First-principles data

Calculations on interstitial H atom in the vicinity of the a-HfO2/a-SiO2 interface (amorphous SiO2 layer, 0.7 Å away from interface 2, bonded to 1 oxygen when the charge is +1 and to 1 hafnium when it is -1) with hybrid DFT (HSE06) (remark: one site in one model; shallow levels aren't counted; its depth differs with its charge) yield a stable charge with the Fermi level at the VBM of amorphous HfO2 of 1 e and a stable charge with the Fermi level at the CBM of amorphous HfO2 of -1 e. Calculations on O vacancy near the amorphous HfO2/amorphous Al2O3 interface (d = 3.0 Å from interface 2 into a-HfO2, local coordination 2 × Hf) with hybrid DFT (HSE06) (remark: one site in one model; shallow levels aren't counted; a lower structure may be missing) yield a stable charge with the Fermi level at the VBM of amorphous HfO2 of 2 e and a stable charge with the Fermi level at the CBM of amorphous HfO2 of 0.00 e.